{"compound": "m-ZrO₂", "system": "complex of substitutional nitrogen on the oxygen site and substitutional scandium on the zirconium site (NO–ScZr), charge +1, spin 1/2, on the O site with 3 Zr at a mean 2.09 Å, about C1 symmetry, nucleus: Zr with 7 O at 2.08 to 2.28 Å, 3.14 Å from the atom with the most spin", "method": "DFT-HSE06", "remark": "the isotropic part is numerically unsure by about 3 MHz; the isotropic part lacks core polarization", "smallest-magnitude principal value of the ⁹¹Zr hyperfine tensor [MHz]": -11.3, "A(⁹¹Zr) principal value (middle in magnitude) [MHz]": -11.3, "⁹¹Zr hyperfine interaction tensor eigenvalue of greatest magnitude [MHz]": -16.7}